Task: estimate the DFT (PBEsol) result for CsMgAgS2 (Cmme) (+3% biaxial strain in the (010) plane, other dimensions held).
Answer: strain energy 7.886 meV per atom and avg. in-plane stress (+ = tension) 1.477 GPa

Q: What does optB86b-vdW give for CdCN2 (R-3m) (-0.75% uniaxial strain along [11-20])?
A: The strain energy is 0.260 meV per atom and the uniaxial normal stress (compression negative) is -0.600 GPa.

Task: estimate the DFT (PBEsol) result for stannite HgCu2SiTe4 (No. 121) (biaxially strained by +2% in the (110) plane).
Answer: strain energy 6.411 meV per atom and avg. in-plane stress (+ = tension) 1.868 GPa

Q: What does PET-OMat-S (machine-learned potential) give for CoPt3 (C2/m) (+3.6% biaxial strain in the (001) plane, other dimensions held)?
A: The strain energy is 53.63 meV per atom and the avg. in-plane stress (+ = tension) is 14.88 GPa.

Task: estimate the MACE-MPA-0 (machine-learned potential) result for C54 titanium disilicide (No. 70) (biaxially strained by -2.4% in the (001) plane).
Answer: strain energy 14.60 meV per atom and avg. in-plane stress (+ = tension) -7.507 GPa

Q: What does PET-OMat-S (machine-learned potential) give for RbLaSnBr6 (rubidium lanthanum tin bromide) (No. 149) (biaxially strained by +2% in the (11-20) plane)?
A: The strain energy is 1.179 meV per atom and the avg. in-plane stress (+ = tension) is 0.214 GPa.

Q: What does MACE-MPA-0 (machine-learned potential) give for Mo2TiSi3 (molybdenum titanium silicide) (No. 38) (uniaxial strain ∥ [010]: -1.5%)?
A: The strain energy is 3.998 meV per atom and the uniaxial normal stress (compression negative) is -6.034 GPa.

Q: What does MACE-MPA-0 (machine-learned potential) give for MgNi2Al (P4/mmm) (+1.5% uniaxial strain along [110])?
A: The strain energy is 1.185 meV per atom and the uniaxial normal stress (compression negative) is 1.956 GPa.

Task: estimate the MEAM (force field) result for the Pt-Ni compound PtNi (No. 166) (biaxially strained by -0.5% in the (11-20) plane).
Answer: strain energy 0.696 meV per atom and avg. in-plane stress (+ = tension) -1.694 GPa

Q: What does rev-vdW-DF2 give for trigonal Se (P3121) (+4.5% biaxial strain in the (0001) plane, other dimensions held)?
A: The strain energy is 10.43 meV per atom and the avg. in-plane stress (+ = tension) is 1.345 GPa.

Task: estimate the vdW-DF3-opt2 result for Ba2TcH7 (barium technetium hydride) (No. 8) (applied [001]–[010] shear of +4.5%).
Answer: strain energy 0.723 meV per atom and σ_shear 0.365 GPa

Task: estimate the r2SCAN meta-GGA result for CdBa2TeO6 (No. 148) (biaxially strained by +1.2% in the (0001) plane).
Answer: strain energy 2.727 meV per atom and avg. in-plane stress (+ = tension) 2.458 GPa

Q: What does r2SCAN meta-GGA give for HgCs2ClBr3 (No. 71) (biaxially strained by +0.5% in the (100) plane)?
A: The strain energy is 0.189 meV per atom and the avg. in-plane stress (+ = tension) is 0.153 GPa.

Q: What does EAM (force field) give for the Co-Pd-Ni compound CoPdNi2 (No. 160) ((0001) biaxial strain, ε_∥ = +2.4%, ε_⊥ = 0)?
A: The strain energy is 14.53 meV per atom and the avg. in-plane stress (+ = tension) is 7.449 GPa.

Q: What does EAM (force field) give for 4H-metallic silver (No. 194) (biaxially strained by +1% in the (0001) plane)?
A: The strain energy is 1.995 meV per atom and the avg. in-plane stress (+ = tension) is 1.815 GPa.

Q: What does r2SCAN+rVV10 give for Pb2O3 (P21/c) (+3% uniaxial strain along [100], other dimensions held)?
A: The strain energy is 6.163 meV per atom and the uniaxial normal stress (compression negative) is 4.135 GPa.

Task: estimate the MACE-MPA-0+D3(BJ) (machine-learned potential) result for AgAlTe2 (I-42d) (+1.6% biaxial strain in the (110) plane, other dimensions held).
Answer: strain energy 4.834 meV per atom and avg. in-plane stress (+ = tension) 1.537 GPa

Task: estimate the PET-MAD-S 1.6+D3(BJ) (machine-learned potential) result for FrK4Br5 (Immm) (+3.6% uniaxial strain along [010], other dimensions held).
Answer: strain energy 5.014 meV per atom and uniaxial normal stress (compression negative) 1.043 GPa

Task: estimate the PET-OMAD-S (machine-learned potential) result for the Ca-Zr-Ir compound CaZr2Ir2 (No. 139) (biaxially strained by +1.5% in the (001) plane).
Answer: strain energy 4.144 meV per atom and avg. in-plane stress (+ = tension) 2.017 GPa

Q: What does DFT-LDA give for half-Heusler IrTiAs (No. 216) ((001) biaxial strain, ε_∥ = +1%, ε_⊥ = 0)?
A: The strain energy is 3.508 meV per atom and the avg. in-plane stress (+ = tension) is 4.038 GPa.

Q: What does DFT (PBEsol) give for TaCu3S2Te2 (No. 35) (uniaxial strain ∥ [010]: +1.5%)?
A: The strain energy is 1.009 meV per atom and the uniaxial normal stress (compression negative) is 0.957 GPa.

Task: estimate the DFT-LDA result for ordered In0.2Al0.8P0.8Sb0.2 (No. 160) (uniaxial strain ∥ [11-20]: +3%).
Answer: strain energy 6.623 meV per atom and uniaxial normal stress (compression negative) 3.084 GPa

Q: What does PET-OMat-S+D3(BJ) (machine-learned potential) give for rhombohedral barium metatitanate (uniaxial strain ∥ [1-100]: -1.6%)?
A: The strain energy is 1.879 meV per atom and the uniaxial normal stress (compression negative) is -3.144 GPa.

Task: estimate the SevenNet-l3i5 (machine-learned potential) result for barium dioxide (No. 63) (uniaxial strain ∥ [010]: -2.4%).
Answer: strain energy 0.311 meV per atom and uniaxial normal stress (compression negative) -0.182 GPa